Calculated properties

Within RPBE ΔSCF on r²SCAN+rVV10 geometries, a surface Ru atom (bonded to 6 Al and 4 Ru, and to Cl of the adsorbate; 0.1 Å above the adsorbate-free surface's top heavy atom; one of 4 alike) beside intact adsorbed Si2Cl6 on bare RuAl(110) (coverage 1.00 per nm²) (remark: its lab check passed, but had no case like this; at best metastable, as a reacted form is lower) is found to have a ΔBE(Ru 3d5/2) vs. the substrate peak of 0.01 eV.